compound & functional & remark & second-lowest directional hopping barrier for surface diffusion [eV] \\
\hline
a single Pt adatom on bare InAs(110) & rev-vdW-DF2 & the same calculation in r2SCAN+rVV10 missed its lab check on barriers; the adatom is metastable, as it's lower once it enters or rearranges the surface; it may sink or react before it hops & 1.199 \\
one Os adatom on a bare (010)-oriented NiSi surface (Pnma cell with its shortest axis along b) & RPBE & the same calculation in r2SCAN+rVV10 missed its lab check on barriers; probably depends on the cell's size; the thin slab distorts; the surface is metastable, as it has a lower form & 2.308 \\